| Formula | Symmetry | System | Theory | Remark | Result |
|---|---|---|---|---|---|
| ScF3(100) at its fivefold site | - | reaction Sc(CH3)2* + F* → Sc vacancy + ScF(CH3)2(g) at a top Sc atom (originally bonded to 5 F), 1.62 nm² cell | RPBE//r2SCAN+rVV10 | not checked against measurements; the vacancy's form may be peculiar to r2SCAN+rVV10 | ΔE_des of the etch product 3.35 eV |
| monoclinic HfO2 | P21/c | zirconium-hydrogen pair (Zr_Hf–H_i), net spin 1 μB at charge 0 and 0 μB at charge -1, in a metastable form at charge -1 | HISS | one charge is never the lowest (negative U); this method missed its lab check | charge-state transition level (0/-) referenced to the VBM 6.40 eV; charge-state transition level (0/-) under the CBM 0.18 eV |
| first intermediate in the cleavage of the Ga–As bond of the GaAs cluster model GaCl2(H2O)-AsH2 by H3PO4 in aqueous solution | - | 3 further explicit waters, etchant at 1 mol/L, a path on which the metal first binds the new group; at this point: with the bond whole and a new group other than water on the metal | ωB97M-V/SMD//B3LYP-D4 | - | Wiberg bond index of the Ga–As bond to the leaving group 0.97; intrinsic atomic orbital partial charge on the central gallium atom 0.73 e; IAO atomic charge on the departing As atom -0.09 e |
| bare Ru(0001) | - | RuO4 adsorbed on a full inhibitor layer of butylamine (bound by BuNH2 → C4H10N* + ½ H2; 2.5 per nm²), less one molecule per cell,, 1.57 nm² cell | transition-state theory on r2SCAN+rVV10 | not checked against measurements; a better pose may have been missed; the adsorbed precursor has a lower state, perhaps behind a barrier; with estimated vibrations | kB T² d ln k_des/dT for molecular desorption at 250 °C 5.03 eV; log10 A (s⁻¹), molecular desorption, 250 °C 17.7; log10 of the molecular desorption rate constant in s⁻¹ at 150 °C -42.2; log10 of the molecular desorption rate constant in s⁻¹ at 250 °C -30.7; log10 of the molecular desorption rate constant in s⁻¹ at 350 °C -23.0 |